DFT results

## amorphous InGaZnO4 generated with a cooling rate of 270 K/ps, Zn atom (bonded to 4 O at 1.86 to 2.09 Å), defect-free, quenched sample 7
HSE06 on r2SCAN geometries results
remark: such values missed their lab check; a learned potential made the glass
QCC C_Q for Zn-67: -27.3 MHz